Relaxed structures from a DFT study of Ru on In's site in In2O3 (Ia-3)

They can include metastable forms and reference structures, such as a clean host or a free molecule. Learned potentials proposed many of the starting structures, and made any amorphous part.

A periodic cell (In63O96Ru, net moment 1 μB), relaxed in HSE06:
160
Lattice="0 -10.157 -10.157 0 -10.157 10.157 -10.157 0 10.157" pbc="T T T"
In -2.174 -10.173 -7.637
O -0.969 -11.583 -6.431
O -1.418 -8.812 -6.07
In -2.54 -12.352 -5.083
In -0.002 -10.16 -5.081
In 0 -5.078 -5.079
O -1.42 -13.892 -4.109
O -3.655 -8.813 -4.112
O -4.109 -11.578 -3.735
O -1.345 -11.128 -3.663
O -0.97 -6.499 -3.737
In 0 -12.698 -2.885
In -2.195 -15.24 -2.54
In -2.884 -10.157 -2.541
In -2.193 -5.076 -2.541
In -0.016 -17.794 -2.174
In -5.083 -12.697 -2.196
O -3.735 -14.266 -1.421
O -6.43 -11.126 -1.427
O -1.344 -9.187 -1.422
O -0.97 -13.819 -1.345
O -4.107 -8.738 -1.346
O -0.961 -3.657 -1.345
O -1.426 -16.588 -0.969
O -3.662 -11.502 -0.971
O -1.418 -6.42 -0.97
In -0.003 -15.238 -0.002
In -2.541 -13.042 -0.001
In -7.637 -12.331 -0.017
In -5.081 -10.159 -0.003
In 0 -10.157 0
In -2.539 -7.962 -0.001
In -5.078 -5.078 0
In -2.519 -2.867 -0.005
Ru 0 0 0
O -1.346 -1.303 0.92
O -3.651 -16.585 0.972
O -1.422 -11.501 0.97
O -6.499 -8.812 0.961
O -3.657 -6.42 0.97
O -0.922 -18.967 1.305
O -4.112 -13.812 1.344
O -6.07 -11.575 1.344
O -8.852 -11.077 1.345
O -0.97 -8.735 1.344
O -4.101 -3.649 1.34
O -1.346 -14.264 1.419
O -3.736 -9.188 1.418
O -6.429 -6.053 1.418
O -1.344 -4.086 1.418
In -0.001 -12.697 2.195
In -5.08 -7.616 2.192
In -2.884 -15.235 2.539
In -7.29 -10.152 2.519
In -2.195 -10.156 2.539
In -2.882 -5.072 2.536
In -5.085 -12.693 2.882
In -10.153 -7.638 2.867
In 0.001 -7.616 2.885
In -5.079 -2.539 2.884
O -1.34 -16.213 3.649
O -4.108 -16.654 3.736
O -6.421 -14.265 3.66
O -9.185 -13.808 3.729
O -0.97 -11.575 3.736
O -3.737 -11.126 3.658
O -8.812 -9.196 3.657
O -6.052 -8.738 3.728
O -4.107 -6.499 3.732
O -1.344 -6.045 3.655
O -6.425 -4.107 3.658
O -3.729 -0.972 3.651
O -3.658 -13.889 4.107
O -6.508 -11.497 4.101
O -1.419 -8.811 4.107
O -8.739 -6.429 4.104
O -3.659 -3.736 4.108
In -2.536 -17.432 5.072
In -5.076 -15.233 5.081
In -7.618 -13.041 5.079
In -2.541 -12.349 5.08
In -5.078 -10.157 5.078
In -7.616 -7.964 5.076
In -2.539 -7.273 5.078
In -5.081 -5.081 5.076
In 0 -5.078 5.078
In -7.621 -2.882 5.085
In -5.078 0 5.078
O -6.497 -16.578 6.049
O -8.738 -11.503 6.05
O -6.499 -6.425 6.05
O -1.418 -13.885 6.053
O -3.649 -8.817 6.056
O -6.05 -13.815 6.425
O -4.105 -11.576 6.429
O -9.187 -8.739 6.421
O -0.972 -6.506 6.428
O -6.049 -3.659 6.421
O -6.428 -19.342 6.506
O -3.732 -16.207 6.499
O -8.813 -14.269 6.502
O -1.345 -11.118 6.5
O -6.42 -9.187 6.499
O -3.736 -6.049 6.497
O -8.817 -4.101 6.508
In -5.078 -17.775 7.273
In -0.004 -12.676 7.29
In -5.072 -7.621 7.275
In -7.275 -15.242 7.621
In -7.962 -10.158 7.617
In -2.867 -10.162 7.638
In -7.272 -5.079 7.618
In -5.077 -12.698 7.964
In -10.156 -7.617 7.962
O -8.813 -16.227 8.739
O -3.728 -14.261 8.738
O -6.421 -11.126 8.739
O -8.811 -6.05 8.738
O -6.056 -16.665 8.817
O -9.187 -11.579 8.813
O -1.305 -9.236 8.812
O -4.087 -8.739 8.813
O -6.045 -6.502 8.813
O -9.235 -1.347 8.852
O -8.81 -19.01 9.236
O -6.499 -13.894 9.187
O -3.658 -11.502 9.196
O -8.735 -8.813 9.187
O -6.505 -3.729 9.185
In -7.638 -17.447 10.162
In -7.617 -12.352 10.158
In -5.076 -10.155 10.16
In -2.52 -7.983 10.174
In -7.616 -7.272 10.158
In -10.154 -5.075 10.159
In -5.078 -5.078 10.157
O -8.739 -13.893 11.126
O -6.495 -8.812 11.128
O -8.731 -3.726 11.126
O -9.196 -16.657 11.502
O -6.05 -11.576 11.503
O -9.187 -6.494 11.502
O -8.813 -11.127 11.579
O -3.727 -9.188 11.583
O -6.422 -6.048 11.577
In -10.14 -2.519 12.33
In -5.074 -7.617 12.353
In -7.964 -15.237 12.698
In -7.272 -10.156 12.698
In -7.961 -5.074 12.697
O -8.812 -9.186 13.82
O -9.187 -13.815 13.894
O -6.048 -8.736 13.892
O -6.502 -11.501 14.269
O -8.736 -6.422 14.266
In -10.155 -10.154 15.238
In -7.617 -7.961 15.24
O -8.739 -11.501 16.226
O -9.188 -8.731 16.588
In -7.983 -10.141 17.794

A periodic cell (In63O96Ru, charge +1, net moment 2 μB), relaxed in HSE06:
160
Lattice="0 -10.157 -10.157 0 -10.157 10.157 -10.157 0 10.157" pbc="T T T"
In -2.182 -10.17 -7.621
O -0.965 -11.582 -6.454
O -1.411 -8.813 -6.082
In -2.543 -12.357 -5.079
In 0 -5.078 -5.078
O -1.42 -13.893 -4.109
O -3.654 -8.815 -4.117
O -4.109 -11.577 -3.734
O -1.346 -11.131 -3.674
O -0.969 -6.501 -3.739
In 0 -12.704 -2.882
In -2.197 -15.245 -2.543
In -2.884 -10.157 -2.544
In -2.196 -5.082 -2.546
In -5.076 -12.705 -2.201
O -3.731 -14.273 -1.419
O -6.447 -11.132 -1.427
O -1.345 -9.188 -1.424
O -0.97 -13.847 -1.346
O -4.109 -8.741 -1.348
O -0.96 -3.653 -1.348
O -1.415 -16.644 -0.97
O -3.673 -11.507 -0.97
O -1.417 -6.417 -0.971
In -0.002 -15.244 0.007
In -2.542 -13.043 0.001
In -7.623 -12.336 -0.034
In -5.081 -10.157 -0.006
In 0 -10.157 0
In -2.538 -7.962 -0.004
In -5.079 -5.078 0
In -2.529 -2.876 -0.021
Ru 0 0 0
O -1.34 -1.273 0.878
O -3.651 -16.58 0.977
O -1.422 -11.504 0.968
O -6.495 -8.809 0.96
O -3.653 -6.418 0.969
O -0.883 -18.998 1.299
O -4.121 -13.804 1.342
O -6.117 -11.569 1.345
O -8.91 -10.977 1.289
O -0.968 -8.732 1.344
O -4.098 -3.646 1.337
O -1.35 -14.269 1.416
O -3.738 -9.19 1.415
O -6.426 -6.05 1.424
O -1.347 -4.069 1.412
In -0.002 -12.697 2.195
In -5.07 -7.611 2.194
In -0.004 -2.536 2.181
In -2.886 -15.229 2.545
In -2.195 -10.155 2.536
In -7.274 -10.127 2.528
In -2.884 -5.07 2.537
In -5.094 -12.691 2.88
In -10.138 -7.632 2.881
In 0 -7.61 2.882
In -5.082 -2.541 2.885
O -1.339 -16.216 3.647
O -4.108 -16.653 3.736
O -6.425 -14.26 3.661
O -9.185 -13.805 3.725
O -0.973 -11.575 3.738
O -3.744 -11.126 3.651
O -8.806 -9.204 3.656
O -6.046 -8.729 3.732
O -4.103 -6.497 3.733
O -1.342 -6.039 3.654
O -6.423 -4.105 3.66
O -3.727 -0.975 3.652
O -3.664 -13.889 4.104
O -6.514 -11.491 4.095
O -1.418 -8.809 4.106
O -8.733 -6.43 4.108
O -3.659 -3.735 4.106
In -2.536 -17.432 5.07
In -5.078 -15.233 5.081
In -7.617 -13.039 5.082
In -2.547 -12.352 5.071
In -10.154 -10.161 5.079
In -5.079 -10.157 5.078
In -0.003 -10.152 5.078
In -7.61 -7.962 5.086
In -2.54 -7.275 5.074
In -5.079 -5.081 5.076
In 0 -5.079 5.078
In -7.621 -2.882 5.087
In -5.079 0 5.079
O -1.424 -13.884 6.049
O -6.498 -16.579 6.051
O -8.739 -11.505 6.051
O -3.643 -8.823 6.062
O -6.493 -6.425 6.053
O -6.054 -13.817 6.424
O -4.111 -11.585 6.425
O -9.184 -8.739 6.419
O -0.972 -6.509 6.432
O -6.049 -3.661 6.421
O -6.43 -19.339 6.505
O -3.734 -16.209 6.497
O -8.815 -14.275 6.503
O -1.351 -11.11 6.501
O -6.413 -9.188 6.506
O -3.732 -6.054 6.496
O -8.818 -4.098 6.51
In -5.075 -17.773 7.272
In -0.019 -12.682 7.277
In -5.063 -7.623 7.277
In -7.273 -15.244 7.62
In -7.962 -10.158 7.621
In -2.883 -10.187 7.629
In -7.271 -5.085 7.612
In -10.153 -17.777 7.976
In -5.087 -12.703 7.963
In -10.155 -7.617 7.962
O -8.81 -16.245 8.745
O -3.731 -14.264 8.733
O -6.419 -11.124 8.742
O -8.807 -6.045 8.741
O -6.059 -16.668 8.82
O -9.189 -11.582 8.813
O -4.04 -8.745 8.812
O -6.036 -6.51 8.815
O -1.247 -9.337 8.868
O -9.274 -1.316 8.858
O -6.504 -13.896 9.188
O -3.662 -11.505 9.197
O -8.736 -8.81 9.189
O -6.506 -3.734 9.18
O -8.817 -19.041 9.279
In -7.628 -17.438 10.178
In -7.619 -12.352 10.161
In -5.076 -10.157 10.163
In -2.534 -7.978 10.191
In -7.615 -7.271 10.156
In -10.155 -5.07 10.15
In -5.079 -5.078 10.157
O -8.74 -13.897 11.128
O -6.484 -8.807 11.127
O -8.742 -3.67 11.127
O -9.197 -16.661 11.505
O -6.048 -11.573 11.506
O -9.187 -6.467 11.503
O -8.812 -11.126 11.581
O -3.71 -9.182 11.584
O -6.426 -6.041 11.576
In -5.081 -7.609 12.358
In -7.961 -15.232 12.703
In -7.273 -10.157 12.701
In -7.96 -5.069 12.7
O -8.811 -9.183 13.831
O -9.188 -13.813 13.896
O -6.048 -8.737 13.891
O -6.503 -11.499 14.274
O -8.737 -6.421 14.266
In -7.614 -7.957 15.236
O -8.746 -11.501 16.239
O -9.192 -8.732 16.611
In -7.975 -10.144 17.778

A periodic cell (In63O96Ru, charge +2, net moment 3 μB), relaxed in HSE06:
160
Lattice="0 -10.157 -10.157 0 -10.157 10.157 -10.157 0 10.157" pbc="T T T"
In -2.188 -10.166 -7.603
O -0.97 -11.572 -6.497
O -1.402 -8.808 -6.113
In -2.551 -12.359 -5.078
In 0 -5.078 -5.078
O -1.418 -13.888 -4.114
O -3.648 -8.817 -4.124
O -4.114 -11.576 -3.731
O -1.349 -11.128 -3.696
O -0.968 -6.507 -3.744
In -2.203 -15.235 -2.551
In -2.198 -5.094 -2.552
In -2.883 -10.155 -2.547
In -0.009 -17.76 -2.188
In -5.078 -12.708 -2.202
O -3.731 -14.271 -1.418
O -6.497 -11.127 -1.415
O -1.346 -9.19 -1.425
O -4.111 -8.742 -1.352
O -0.955 -3.656 -1.355
O -0.971 -13.853 -1.349
O -1.415 -16.654 -0.97
O -3.696 -11.506 -0.971
O -1.415 -6.416 -0.972
In -0.005 -15.239 0.011
In -2.547 -13.04 0.002
In -7.603 -12.345 -0.009
In 0 -10.157 0
In -5.082 -10.146 -0.005
In -2.536 -7.961 -0.004
In -5.079 -5.079 0
In -2.539 -2.899 -0.041
Ru 0 0 0
O -1.287 -1.25 0.801
O -3.652 -16.585 0.976
O -1.425 -11.503 0.966
O -6.501 -8.802 0.955
O -3.65 -6.413 0.968
O -0.801 -19.027 1.251
O -4.124 -13.805 1.341
O -6.113 -11.559 1.349
O -8.906 -10.958 1.286
O -0.966 -8.732 1.346
O -4.095 -3.644 1.334
O -1.352 -14.268 1.415
O -3.74 -9.185 1.415
O -6.424 -6.042 1.434
O -1.349 -4.044 1.402
In -0.004 -12.693 2.196
In -5.063 -7.605 2.197
In -2.885 -15.227 2.544
In -2.196 -10.153 2.536
In -7.258 -10.116 2.539
In -2.883 -5.065 2.536
In -5.092 -12.693 2.883
In -10.116 -7.618 2.899
In -0.001 -7.61 2.883
In -5.086 -2.544 2.885
O -1.334 -16.218 3.643
O -1.341 -6.032 3.648
O -4.104 -16.653 3.732
O -6.425 -14.261 3.661
O -9.181 -13.809 3.729
O -0.972 -11.572 3.74
O -3.744 -11.125 3.65
O -8.802 -9.202 3.656
O -6.042 -8.723 3.733
O -4.101 -6.492 3.735
O -6.422 -4.101 3.665
O -3.729 -0.976 3.652
O -3.665 -13.891 4.101
O -6.514 -11.49 4.095
O -1.415 -8.805 4.111
O -8.724 -6.424 4.115
O -3.661 -3.732 4.104
In -2.536 -17.431 5.065
In -5.077 -15.234 5.08
In -7.613 -13.042 5.087
In -2.552 -12.354 5.063
In -10.146 -10.162 5.075
In -5.078 -10.157 5.079
In -0.011 -10.152 5.082
In -7.605 -7.959 5.094
In -2.544 -7.272 5.071
In -5.08 -5.08 5.077
In 0 -5.078 5.079
In -7.621 -2.883 5.092
In -5.078 0 5.079
O -1.433 -13.89 6.042
O -8.742 -11.509 6.046
O -6.496 -16.582 6.053
O -3.643 -8.823 6.062
O -6.492 -6.422 6.056
O -6.056 -13.822 6.423
O -4.115 -11.591 6.424
O -9.184 -8.742 6.417
O -0.976 -6.505 6.428
O -6.053 -3.661 6.425
O -6.428 -19.338 6.505
O -3.735 -16.213 6.492
O -8.816 -14.281 6.509
O -1.355 -11.112 6.501
O -6.413 -9.189 6.507
O -3.732 -6.053 6.496
O -8.823 -4.095 6.514
In -5.07 -17.77 7.272
In -10.156 -12.704 7.274
In -0.041 -12.696 7.259
In -5.065 -7.621 7.274
In -7.274 -15.249 7.621
In -7.961 -10.161 7.621
In -2.899 -10.198 7.618
In -7.272 -5.086 7.613
In -5.094 -12.709 7.96
In -10.153 -7.621 7.961
O -3.733 -14.272 8.724
O -6.417 -11.129 8.742
O -8.805 -6.046 8.742
O -6.062 -16.67 8.823
O -8.808 -16.27 8.755
O -9.19 -11.582 8.811
O -4.044 -8.755 8.808
O -6.033 -6.509 8.816
O -1.251 -9.356 8.871
O -9.356 -1.287 8.907
O -6.507 -13.901 9.189
O -3.656 -11.512 9.202
O -8.732 -8.811 9.191
O -6.505 -3.729 9.181
O -8.87 -19.063 9.356
In -10.152 -5.075 10.146
In -7.618 -17.415 10.198
In -7.621 -12.353 10.161
In -5.075 -10.168 10.162
In -2.554 -7.969 10.166
In -7.61 -7.274 10.156
In -5.078 -5.079 10.157
O -8.742 -13.898 11.13
O -6.461 -8.808 11.128
O -8.742 -3.66 11.127
O -9.202 -16.658 11.512
O -6.046 -11.572 11.509
O -9.186 -6.461 11.506
O -8.811 -11.124 11.582
O -3.66 -9.187 11.573
O -6.426 -6.043 11.575
In -10.148 -2.554 12.345
In -5.079 -7.606 12.36
In -7.959 -15.22 12.709
In -7.274 -10.158 12.704
In -7.954 -5.079 12.708
O -9.189 -13.807 13.901
O -8.808 -9.186 13.853
O -6.043 -8.738 13.888
O -6.509 -11.497 14.281
O -8.739 -6.426 14.271
In -7.606 -7.954 15.235
O -8.755 -11.506 16.27
O -9.187 -8.742 16.654
In -7.969 -10.148 17.76

A periodic cell (In63O96Ru, charge +1, net moment 2 μB), relaxed in HSE06:
160
Lattice="0 -10.157 -10.157 0 -10.157 10.157 -10.157 0 10.157" pbc="T T T"
In -2.181 -10.171 -7.622
O -0.965 -11.583 -6.455
O -1.41 -8.813 -6.083
In -2.543 -12.358 -5.08
In 0.001 -5.079 -5.079
O -1.419 -13.894 -4.109
O -3.653 -8.815 -4.117
O -4.108 -11.577 -3.735
O -1.345 -11.131 -3.674
O -0.968 -6.501 -3.74
In 0.001 -12.704 -2.883
In -2.196 -15.246 -2.544
In -2.883 -10.157 -2.544
In -2.195 -5.082 -2.546
In -5.075 -12.705 -2.202
O -3.73 -14.273 -1.419
O -6.446 -11.133 -1.428
O -1.344 -9.188 -1.424
O -0.969 -13.847 -1.347
O -4.109 -8.742 -1.349
O -0.959 -3.653 -1.349
O -1.414 -16.645 -0.971
O -3.673 -11.507 -0.97
O -1.416 -6.417 -0.972
In -0.002 -15.244 0.006
In -2.541 -13.044 0
In -7.623 -12.336 -0.035
In -5.081 -10.157 -0.007
In 0.001 -10.157 -0.001
In -2.537 -7.962 -0.005
In -5.078 -5.079 -0.001
In -2.528 -2.876 -0.021
Ru 0.001 0 -0.001
O -1.339 -1.273 0.877
O -3.65 -16.58 0.977
O -1.421 -11.504 0.968
O -6.495 -8.809 0.959
O -3.653 -6.418 0.968
O -0.882 -18.998 1.298
O -4.12 -13.804 1.341
O -6.116 -11.569 1.344
O -8.909 -10.977 1.288
O -0.967 -8.732 1.343
O -4.097 -3.647 1.337
O -1.349 -14.269 1.415
O -3.738 -9.19 1.414
O -6.426 -6.051 1.424
O -1.347 -4.069 1.412
In -0.001 -12.697 2.195
In -5.07 -7.611 2.193
In -0.003 -2.537 2.181
In -2.886 -15.229 2.544
In -2.195 -10.156 2.536
In -7.274 -10.127 2.527
In -2.883 -5.07 2.536
In -5.093 -12.692 2.88
In -10.138 -7.632 2.88
In 0 -7.611 2.881
In -5.081 -2.542 2.884
O -1.338 -16.216 3.646
O -4.108 -16.653 3.735
O -6.424 -14.261 3.66
O -9.184 -13.805 3.725
O -0.972 -11.575 3.737
O -3.743 -11.127 3.65
O -8.805 -9.204 3.656
O -6.046 -8.729 3.732
O -4.102 -6.498 3.733
O -1.342 -6.039 3.653
O -6.423 -4.105 3.66
O -3.726 -0.975 3.652
O -3.663 -13.889 4.103
O -6.514 -11.491 4.095
O -1.417 -8.809 4.105
O -8.733 -6.43 4.107
O -3.658 -3.735 4.106
In -2.536 -17.432 5.07
In -5.077 -15.233 5.081
In -7.616 -13.04 5.082
In -2.546 -12.352 5.07
In -10.153 -10.162 5.078
In -5.078 -10.157 5.078
In -0.003 -10.153 5.077
In -7.61 -7.962 5.085
In -2.539 -7.275 5.074
In -5.079 -5.081 5.075
In 0.001 -5.079 5.078
In -7.62 -2.883 5.086
In -5.078 0 5.078
O -1.423 -13.884 6.048
O -6.497 -16.579 6.05
O -8.739 -11.506 6.051
O -3.642 -8.824 6.061
O -6.493 -6.426 6.052
O -6.054 -13.817 6.423
O -4.11 -11.585 6.424
O -9.184 -8.74 6.419
O -0.972 -6.509 6.431
O -6.048 -3.662 6.42
O -6.429 -19.339 6.504
O -3.733 -16.209 6.496
O -8.814 -14.275 6.503
O -1.351 -11.111 6.5
O -6.413 -9.188 6.505
O -3.732 -6.054 6.496
O -8.818 -4.098 6.509
In -5.075 -17.773 7.272
In -0.018 -12.682 7.276
In -5.062 -7.623 7.276
In -7.273 -15.244 7.62
In -7.961 -10.159 7.62
In -2.882 -10.188 7.628
In -7.27 -5.085 7.611
In -10.153 -17.778 7.975
In -5.086 -12.703 7.962
In -10.155 -7.618 7.961
O -8.809 -16.245 8.744
O -3.73 -14.264 8.732
O -6.418 -11.124 8.741
O -8.807 -6.045 8.74
O -6.059 -16.668 8.819
O -9.189 -11.582 8.813
O -4.04 -8.745 8.811
O -6.035 -6.511 8.815
O -1.246 -9.337 8.867
O -9.274 -1.317 8.857
O -6.503 -13.896 9.187
O -3.661 -11.505 9.196
O -8.735 -8.811 9.188
O -6.506 -3.735 9.179
O -8.817 -19.041 9.279
In -10.154 -5.071 10.149
In -7.628 -17.438 10.177
In -7.618 -12.353 10.16
In -5.075 -10.158 10.162
In -2.533 -7.978 10.191
In -7.614 -7.271 10.156
In -5.078 -5.079 10.156
O -8.74 -13.897 11.127
O -6.483 -8.808 11.126
O -8.742 -3.67 11.127
O -9.197 -16.661 11.505
O -6.047 -11.573 11.505
O -9.187 -6.468 11.502
O -8.812 -11.127 11.58
O -3.709 -9.182 11.584
O -6.426 -6.041 11.575
In -5.081 -7.609 12.358
In -7.961 -15.233 12.702
In -7.273 -10.157 12.7
In -7.96 -5.069 12.7
O -8.81 -9.183 13.83
O -9.187 -13.814 13.896
O -6.047 -8.737 13.891
O -6.503 -11.5 14.273
O -8.737 -6.421 14.265
In -7.613 -7.957 15.236
O -8.746 -11.502 16.238
O -9.191 -8.732 16.61
In -7.975 -10.144 17.777

A periodic cell (In63O96Ru, net moment 1 μB), relaxed in HSE06:
160
Lattice="0 -10.157 -10.157 0 -10.157 10.157 -10.157 0 10.157" pbc="T T T"
In -2.173 -10.173 -7.638
O -0.968 -11.583 -6.432
O -1.417 -8.813 -6.07
In -2.539 -12.353 -5.084
In -0.001 -10.16 -5.082
In 0.001 -5.079 -5.079
O -1.42 -13.893 -4.109
O -3.655 -8.814 -4.113
O -4.108 -11.578 -3.736
O -1.345 -11.128 -3.663
O -0.969 -6.5 -3.737
In 0 -12.698 -2.885
In -2.195 -15.24 -2.54
In -2.884 -10.158 -2.542
In -2.192 -5.077 -2.542
In -0.016 -17.795 -2.174
In -5.082 -12.697 -2.196
O -3.734 -14.266 -1.421
O -6.429 -11.126 -1.427
O -1.343 -9.187 -1.422
O -0.97 -13.82 -1.346
O -4.106 -8.739 -1.347
O -0.96 -3.658 -1.346
O -1.425 -16.589 -0.97
O -3.661 -11.503 -0.971
O -1.418 -6.421 -0.97
In -0.002 -15.239 -0.002
In -2.54 -13.042 -0.001
In -7.637 -12.331 -0.018
In -5.08 -10.159 -0.003
In 0.001 -10.157 -0.001
In -2.539 -7.962 -0.002
In -5.078 -5.079 -0.001
In -2.519 -2.867 -0.005
Ru 0.001 0 -0.001
O -1.346 -1.304 0.92
O -3.651 -16.585 0.972
O -1.421 -11.501 0.969
O -6.499 -8.812 0.96
O -3.657 -6.421 0.969
O -0.921 -18.967 1.305
O -4.111 -13.813 1.343
O -6.07 -11.575 1.344
O -8.852 -11.078 1.344
O -0.969 -8.736 1.343
O -4.1 -3.649 1.34
O -1.345 -14.265 1.418
O -3.736 -9.188 1.418
O -6.428 -6.053 1.418
O -1.344 -4.087 1.417
In -0.001 -12.697 2.194
In -5.08 -7.617 2.192
In -2.884 -15.236 2.539
In -7.289 -10.153 2.518
In -2.194 -10.156 2.539
In -2.882 -5.072 2.535
In -5.085 -12.693 2.882
In -10.152 -7.638 2.866
In -5.078 -2.539 2.884
O -1.34 -16.213 3.648
O -4.107 -16.655 3.735
O -6.42 -14.265 3.659
O -9.184 -13.808 3.729
O -0.969 -11.576 3.736
O -3.736 -11.127 3.657
O -8.811 -9.197 3.657
O -6.052 -8.739 3.727
O -4.106 -6.499 3.731
O -1.343 -6.045 3.654
O -6.424 -4.107 3.657
O -3.729 -0.973 3.651
O -3.657 -13.889 4.106
O -6.507 -11.497 4.1
O -1.418 -8.811 4.106
O -8.738 -6.429 4.104
O -3.659 -3.736 4.107
In -2.535 -17.432 5.071
In -5.076 -15.234 5.08
In -7.617 -13.042 5.078
In -2.54 -12.35 5.08
In -5.078 -10.157 5.078
In -7.615 -7.965 5.076
In -2.539 -7.273 5.078
In -5.08 -5.081 5.076
In 0.001 -5.079 5.078
In -7.62 -2.883 5.084
In -5.078 0 5.078
O -6.497 -16.578 6.048
O -8.738 -11.503 6.049
O -6.498 -6.425 6.049
O -1.418 -13.885 6.052
O -3.648 -8.817 6.055
O -6.05 -13.815 6.424
O -4.104 -11.576 6.428
O -9.187 -8.739 6.42
O -0.972 -6.506 6.427
O -6.048 -3.66 6.42
O -6.427 -19.342 6.505
O -3.732 -16.208 6.498
O -8.813 -14.27 6.501
O -1.345 -11.118 6.499
O -6.42 -9.188 6.499
O -3.735 -6.05 6.497
O -8.816 -4.102 6.507
In -5.078 -17.775 7.272
In -0.004 -12.677 7.289
In -5.071 -7.621 7.274
In -7.274 -15.243 7.62
In -7.962 -10.159 7.617
In -2.866 -10.162 7.637
In -7.272 -5.079 7.617
In -5.076 -12.698 7.964
In -10.155 -7.618 7.961
O -8.812 -16.228 8.739
O -3.727 -14.262 8.738
O -6.42 -11.127 8.738
O -8.81 -6.05 8.738
O -6.055 -16.665 8.816
O -9.186 -11.579 8.812
O -1.304 -9.237 8.811
O -4.086 -8.74 8.812
O -6.045 -6.502 8.812
O -9.235 -1.347 8.851
O -8.81 -19.011 9.236
O -6.499 -13.894 9.187
O -3.657 -11.502 9.196
O -8.735 -8.813 9.186
O -6.505 -3.73 9.184
In -7.637 -17.448 10.161
In -7.617 -12.352 10.158
In -5.075 -10.155 10.159
In -2.519 -7.984 10.173
In -7.616 -7.272 10.157
In -10.154 -5.076 10.158
In -5.078 -5.079 10.156
O -8.738 -13.894 11.126
O -6.494 -8.812 11.127
O -8.73 -3.726 11.126
O -9.196 -16.657 11.501
O -6.05 -11.576 11.502
O -9.186 -6.495 11.501
O -8.813 -11.128 11.578
O -3.726 -9.188 11.583
O -6.421 -6.048 11.577
In -10.14 -2.52 12.33
In -5.074 -7.617 12.352
In -7.964 -15.238 12.697
In -7.272 -10.157 12.697
In -7.961 -5.074 12.696
In -10.156 -7.616 13.041
O -8.811 -9.187 13.819
O -9.187 -13.815 13.893
O -6.048 -8.737 13.892
O -6.501 -11.501 14.268
O -8.736 -6.422 14.265
In -10.155 -10.155 15.238
In -7.617 -7.962 15.239
O -8.739 -11.502 16.226
O -9.188 -8.731 16.587
In -7.983 -10.141 17.793
